Calculated properties

r2SCAN gives lithium monophosphide (LiP) (P212121) an electron DOS mass m_de of 1.2 m_e, an electron effective density of states (Nc) at 300 K of 3.1e+19 cm⁻³, a CB1–CB2 separation of 0.08 eV, a hole effective mass of 0.58 m_e, a hole DOS mass m_dh of 0.91 m_e and a N_v at 300 K of 2.2e+19 cm⁻³.

r2SCAN+rVV10 predicts that CsTlSe (P4/nmm) has an electron DOS mass m_de of 0.85 m_e, an electron effective density of states (Nc) at 300 K of 2e+19 cm⁻³, a CB1–CB2 separation of 0.00 eV, a hole effective mass of 1.5 m_e, a hole DOS mass m_dh of 3.4 m_e and a N_v at 300 K of 1.6e+20 cm⁻³.

r2SCAN+rVV10 gives CsNa2PuI6 (R3) an electron DOS mass m_de of 12 m_e, an electron effective density of states (Nc) at 300 K of 1e+21 cm⁻³, a gap to the next-higher conduction band in the same spin channel of 0.02 eV, an energy of the opposite-spin conduction band minimum above the CBM of 1.72 eV, a hole DOS mass m_dh of 18 m_e and a N_v at 300 K of 2e+21 cm⁻³.

r2SCAN+rVV10 predicts that KCuZrCl6 (P-31c) has an electron DOS mass m_de of 5.5 m_e, an electron effective density of states (Nc) at 300 K of 3.3e+20 cm⁻³, a CB1–CB2 separation of 0.00 eV, a hole DOS mass m_dh of 39 m_e, a N_v at 300 K of 6.2e+21 cm⁻³ and an energy separation ΔE to the next valence band of 0.00 eV.

r2SCAN predicts that copper magnesium tin selenide (Cu2MgSnSe4) (Pmn21) has an electron DOS mass m_de of 0.090 m_e, an electron effective density of states (Nc) at 300 K of 6.7e+17 cm⁻³, a CB1–CB2 separation of 0.52 eV, a hole effective mass of 0.91 m_e, a hole DOS mass m_dh of 1.3 m_e and a N_v at 300 K of 3.7e+19 cm⁻³.

r2SCAN+rVV10 predicts that Tl3VSe2S2 (Fmm2) has an electron DOS mass m_de of 2.7 m_e, an electron effective density of states (Nc) at 300 K of 1.1e+20 cm⁻³, a CB1–CB2 separation of 0.12 eV, a hole effective mass of 0.76 m_e, a hole DOS mass m_dh of 0.90 m_e and a N_v at 300 K of 2.2e+19 cm⁻³.

r2SCAN+rVV10 predicts that Cu2CdI3Br (Cm) has an electron DOS mass m_de of 0.25 m_e, an electron effective density of states (Nc) at 300 K of 3.1e+18 cm⁻³, a CB1–CB2 separation of 1.53 eV, a hole effective mass of 1.5 m_e, a hole DOS mass m_dh of 2.3 m_e and a N_v at 300 K of 9e+19 cm⁻³.

r2SCAN+rVV10 gives InGa7Sb8 (F-43m) an electron DOS mass m_de of 0.025 m_e, an electron effective density of states (Nc) at 300 K of 9.6e+16 cm⁻³, a CB1–CB2 separation of 0.26 eV, a hole effective mass of 0.28 m_e, a hole DOS mass m_dh of 1.0 m_e and a N_v at 300 K of 2.5e+19 cm⁻³.

r2SCAN+rVV10 predicts that Ba4PoSe3 (Pmmm) has an electron DOS mass m_de of 0.77 m_e, an electron effective density of states (Nc) at 300 K of 1.7e+19 cm⁻³, a CB1–CB2 separation of 0.01 eV, a hole effective mass of 0.62 m_e, a hole DOS mass m_dh of 0.76 m_e and a N_v at 300 K of 1.7e+19 cm⁻³.

r2SCAN+rVV10 gives C7H5Cl2FN2O3 (P-1) an electron DOS mass m_de of 2.5 m_e, an electron effective density of states (Nc) at 300 K of 1e+20 cm⁻³, a CB1–CB2 separation of 0.25 eV, a hole effective mass of 9.3 m_e, a hole DOS mass m_dh of 11 m_e and a N_v at 300 K of 9.3e+20 cm⁻³.

r2SCAN+U gives CsAgFeF6 (Pnma) an electron DOS mass m_de of 12 m_e, an electron effective density of states (Nc) at 300 K of 1e+21 cm⁻³, a gap to the next-higher conduction band in the same spin channel of 0.00 eV, a hole effective mass of 45 m_e, a hole DOS mass m_dh of 16 m_e and a N_v at 300 K of 1.6e+21 cm⁻³.

r2SCAN+rVV10 predicts that SrAl2SnS6 (C2/c) has an electron DOS mass m_de of 0.35 m_e, an electron effective density of states (Nc) at 300 K of 5.3e+18 cm⁻³, a CB1–CB2 separation of 0.88 eV, a hole effective mass of 2.2 m_e, a hole DOS mass m_dh of 3.1 m_e and a N_v at 300 K of 1.4e+20 cm⁻³.

r2SCAN+U predicts that BaNd2CoO5 (Immm) has an electron DOS mass m_de of 0.91 m_e, an electron effective density of states (Nc) at 300 K of 2.2e+19 cm⁻³, a gap to the next-higher conduction band in the same spin channel of 0.61 eV, a hole effective mass of 5.3 m_e, a hole DOS mass m_dh of 7.7 m_e and a N_v at 300 K of 5.4e+20 cm⁻³.

r2SCAN+rVV10 gives barium triselenide (BaSe3) (P-421m) an electron DOS mass m_de of 0.85 m_e, an electron effective density of states (Nc) at 300 K of 2e+19 cm⁻³, a CB1–CB2 separation of 0.11 eV, a hole effective mass of 2.0 m_e, a hole DOS mass m_dh of 3.2 m_e and a N_v at 300 K of 1.5e+20 cm⁻³.

r2SCAN+rVV10 gives Cs2PaI5F (I4mm) an electron DOS mass m_de of 21 m_e, an electron effective density of states (Nc) at 300 K of 2.4e+21 cm⁻³, a gap to the next-higher conduction band in the same spin channel of 0.00 eV, a hole DOS mass m_dh of 20 m_e, a N_v at 300 K of 2.3e+21 cm⁻³ and an energy offset ΔE to the next same-spin valence band of 1.58 eV.

r2SCAN+U gives RaFeOsO6 (P312) an electron DOS mass m_de of 3.3 m_e, an electron effective density of states (Nc) at 300 K of 1.5e+20 cm⁻³, a gap to the next-higher conduction band in the same spin channel of 0.61 eV, a hole effective mass of 9.0 m_e, a hole DOS mass m_dh of 11 m_e and a N_v at 300 K of 8.7e+20 cm⁻³.